First-principles data

Q: What does RPA@r²SCAN give for C1 Hf1 Nb1 Si1 (P-3m1, trigonal)?
A: The energy of formation is -0.71 eV/atom.

Task: estimate the r2SCAN result for TaB12 (Fm-3m).
Answer: energy of formation 0.01 eV/atom

Task: estimate the PBEsol result for Hf2 O8 Ti1 V1 (C222, orthorhombic).
Answer: energy of formation -3.08 eV/atom

Task: estimate the r2SCAN result for Ti3HfC4 (Cmmm).
Answer: energy of formation -1.04 eV/atom

Q: What does TM give for Co1 Mn2 Sc3 (P4/mmm, tetragonal) (remark: doubtful: it includes the strain energy of another functional's geometry)?
A: The energy of formation is 0.00 eV/atom.

Q: What does PET-OMAD-S (machine-learned potential) give for Al2 Ga1 In2 N5 (I-4m2, tetragonal)?
A: The energy of formation is -0.67 eV/atom.

Q: What does r2SCAN give for Cs1 H1 Mo1 O9 Sb2 (P2_1/c, monoclinic)?
A: The energy of formation is -1.65 eV/atom.

Q: What does HSE06 give for P2 Te1 Zr2 (Immm, orthorhombic) (remark: doubtful: it includes the strain energy of another functional's geometry)?
A: The energy of formation is -1.04 eV/atom.